Simulation summary

With LAK, we obtain for beta′-AgZn (space group Pm-3m, No. 221) (-1.5% biaxial strain parallel to (001)) (remark: doubtful) an E_strained − E_unstrained of 2.668 meV/atom. Calculations on ZrPtSi (space group Pnma) (+3% biaxial strain in the (001) plane) with PBEsol yield an E_strained − E_unstrained of 30.41 meV/atom and a mean in-plane stress (negative in compression) of 9.627 GPa. With PET-OMAD-S (machine-learned potential), we obtain for VSi5C6 (space group P-4m2, No. 115) (uniaxially strained by +2.25% along [001]) an E_strained − E_unstrained of 4.531 meV/atom and a σ (uniaxial, tension positive) of 6.219 GPa. With GFN1-xTB (tight binding), we obtain for ordered Ge0.625Sn0.375 (space group P3m1, No. 156) (uniaxially strained by -1.2% along [0001]) an E_strained − E_unstrained of 1.102 meV/atom and a σ (uniaxial, tension positive) of -1.085 GPa. Calculations on Y2OTe2 (space group P-6m2, No. 187) (uniaxially strained by -1% along [0001]) with SevenNet-0+D3(BJ) (machine-learned potential) yield an E_strained − E_unstrained of 1.128 meV/atom and a σ (uniaxial, tension positive) of -1.360 GPa. With rigid-ion Morse (force field), we obtain for ordered Mg0.5Zn0.5O (space group P3m1, No. 156) (uniaxially strained by -1.5% along [0001]) an E_strained − E_unstrained of 0.505 meV/atom and a σ (uniaxial, tension positive) of -0.861 GPa. With GFN1-xTB (tight binding), we obtain for In5AlN6 (space group P3m1, No. 156) (+1.5% biaxial strain parallel to (0001)) an E_strained − E_unstrained of 3.048 meV/atom and a mean in-plane stress (negative in compression) of 1.933 GPa. With PET-OMAD-S (machine-learned potential), we obtain for Hf2NbN3 (space group P-3m1, No. 164) ([0001] axis strained by +4.5%, remaining dimensions unchanged) an E_strained − E_unstrained of 27.17 meV/atom and a σ (uniaxial, tension positive) of 16.21 GPa. With PET-OMAD-S (machine-learned potential), we obtain for Sn4Ge7Si (space group P3m1, No. 156) (-1.6% biaxial strain parallel to (0001)) an E_strained − E_unstrained of 4.362 meV/atom and a mean in-plane stress (negative in compression) of -1.698 GPa. With MACE-MPA-0 (machine-learned potential), we obtain for Ni2In-type MnNiGe (uniaxially strained by +3% along [1-100]) an E_strained − E_unstrained of 6.095 meV/atom and a σ (uniaxial, tension positive) of 4.829 GPa. With PET-MAD-S 1.6 (machine-learned potential), we obtain for ordered Sn0.5Si0.5O2 (space group Pmn2_1, No. 31) (+1.5% equibiaxial strain in (100), other strain components zero) an E_strained − E_unstrained of 7.360 meV/atom and a mean in-plane stress (negative in compression) of 7.507 GPa. With PET-OMat-S (machine-learned potential), we obtain for B1 zinc(II) oxide (+0.8% biaxial strain parallel to (001)) an E_strained − E_unstrained of 0.604 meV/atom and a mean in-plane stress (negative in compression) of 1.186 GPa. Calculations on Ge5C3 (space group P-43m) (+2% uniaxial strain along [001], other dimensions held) with PET-OMat-S (machine-learned potential) yield an E_strained − E_unstrained of 4.048 meV/atom and a σ (uniaxial, tension positive) of 4.306 GPa. With PBEsol, we obtain for β-germanium monotelluride (+1.5% biaxial strain parallel to (001)) (remark: doubtful) an E_strained − E_unstrained of 5.677 meV/atom. With PBEsol, we obtain for SnSi2Ge3 (space group Imm2, No. 44) (uniaxially strained by -2% along [010]) an E_strained − E_unstrained of 3.798 meV/atom and a σ (uniaxial, tension positive) of -2.559 GPa. Calculations on ZnSiO3 (space group C2/m) (+3% uniaxial strain along [010]) with rigid-ion Morse (force field) (remark: doubtful: it relaxed to a cell whose proportions differ from the given one's by over 8%) yield an E_strained − E_unstrained of 5.400 meV/atom and a σ (uniaxial, tension positive) of 5.174 GPa. With PET-OMat-S (machine-learned potential), we obtain for YSc4N5 (space group C2/m, No. 12) (+1% biaxial strain parallel to (001)) an E_strained − E_unstrained of 2.932 meV/atom and a mean in-plane stress (negative in compression) of 3.817 GPa. Calculations on TiCl4 (space group P2/c) (-1.6% biaxial strain in the (001) plane) with rev-vdW-DF2 yield an E_strained − E_unstrained of 1.142 meV/atom and a mean in-plane stress (negative in compression) of -0.459 GPa. With GFN1-xTB (tight binding), we obtain for Ge2Si3 (space group R3m) (+1.2% biaxial strain in the (0001) plane) an E_strained − E_unstrained of 3.362 meV/atom and a mean in-plane stress (negative in compression) of 1.896 GPa. Calculations on ScGaO3 (space group R3c, No. 161) (+2% equibiaxial strain in (0001), other strain components zero) with PET-MAD-S 1.6+D3(BJ) (machine-learned potential) yield an E_strained − E_unstrained of 12.88 meV/atom and a mean in-plane stress (negative in compression) of 9.348 GPa. Calculations on Bi4PO4I (space group C2/m, No. 12) (+2% equibiaxial strain in (010), other strain components zero) with PBEsol yield an E_strained − E_unstrained of 5.580 meV/atom and a mean in-plane stress (negative in compression) of 2.307 GPa. With SevenNet-l3i5 (machine-learned potential), we obtain for EuGaAl3 (space group I-4m2, No. 119) (+2% equibiaxial strain in (001), other strain components zero) an E_strained − E_unstrained of 5.462 meV/atom and a mean in-plane stress (negative in compression) of 1.947 GPa. Calculations on Zn3Si2GeN6 (space group P31m, No. 157) (uniaxially strained by +1.6% along [11-20]) with PET-OMat-S (machine-learned potential) yield an E_strained − E_unstrained of 2.027 meV/atom and a σ (uniaxial, tension positive) of 3.642 GPa. Calculations on ordered Hg0.5Zn0.5Te (space group P-4m2, No. 115) (-3% biaxial strain parallel to (110)) with PET-OMat-S (machine-learned potential) yield an E_strained − E_unstrained of 8.925 meV/atom and a mean in-plane stress (negative in compression) of -1.490 GPa.